C36H36N2O3Zn (space group C2, No. 5) / HSE06 hybrid DFT / calculated least direct gap 2.67 eV / calculated band gap with spin-orbit coupling 2.67 eV
HfRhKS3 (space group P21/m, No. 11) / r2SCAN meta-GGA / states at Fermi level with spin-orbit coupling 0.29 per eV per atom / cohesive energy with spin-orbit coupling 4.86 eV/atom
GaAu2Mg3Ca2 (space group Cm, No. 8) / r2SCAN meta-GGA / colour CIELAB (L*) 82 / colour CIELAB (a*) -1 / colour CIELAB (b*) -1 / colour CIELAB (C*) 1
InLaK2I6 (space group R3, No. 146) / r2SCAN+rVV10 / calculated least direct gap with spin-orbit coupling 2.59 eV
ThTl2Te3 (space group C2/m, No. 12) / HSE06 hybrid DFT / calculated least direct gap 2.19 eV / calculated band gap with spin-orbit coupling 1.60 eV / calculated least direct gap with spin-orbit coupling 2.04 eV
Al6Zn2La (space group P4/mmm, No. 123) / r2SCAN meta-GGA / calculated band gap 0.00 eV
CoVI6 (space group C2/m) / r2SCAN+U+rVV10 / volume 34.1 Å³ per atom
NiScGe3 (space group Cmmm, No. 65) / r2SCAN meta-GGA / unscreened plasma energy of free electrons 4.02 eV / least unscreened plasma energy over polarisations 2.40 eV / lowest plasmon 16.71 eV / sunlight absorbed by an opaque piece 43 % / daylight through a 10 nm film 19 % / width of hyperbolic range 0.00 eV
AlZn4Rh5 (space group P4/mmm, No. 123) / r2SCAN meta-GGA / mean Bader basin volume (Rh) 17.2 Å³ / mean Bader basin volume (Zn) 10.4 Å³ / mean Bader basin volume (Al) 5.0 Å³
CdPaCl6 (space group R-3) / r2SCAN+rVV10 / nearest neighbours (Cd–Cl) 2.63 Å / nearest neighbours (Pa–Cl) 2.65 Å
NaV2SbO8 (space group C2/m) / HSE06 hybrid DFT / calculated band gap 4.24 eV
Rb2Pt(H2O2)(CN)4 (space group C2/c, No. 15) / r2SCAN meta-GGA / field gradient Vzz (Rb) 3.16 ×10²¹ V/m² / field gradient's asymmetry (Rb) 0.25 / quadrupole coupling size (Rb) 10.2 MHz / highest NQR line (Rb) 5.16 MHz / field gradient Vzz (O) 28.0 ×10²¹ V/m² / field gradient's asymmetry (O) 0.75
HfNiPt (space group P4/nmm) / r2SCAN meta-GGA / quadrupole coupling size (Ni) 4.25 MHz / highest NQR line (Ni) 2.12 MHz
W4Ta (space group I4/m, No. 87) / r2SCAN meta-GGA / energy of formation -0.08 eV per atom
KPu(SO4)2 (space group P-1) / r2SCAN meta-GGA / electron density of states mass 15 m_e / effective density of conduction states at 300 K 1.4e+21 per cm³ / distance to the next conduction band of its spin 0.00 eV / distance to the conduction bottom of the other spin 1.63 eV / hole density of states mass 25 m_e / effective density of valence states at 300 K 3.1e+21 per cm³
Al3Ga4ZnBa2 (space group P-4m2, No. 115) / r2SCAN meta-GGA / quadrupole coupling size (Zn) 8.25 MHz / highest NQR line (Zn) 2.47 MHz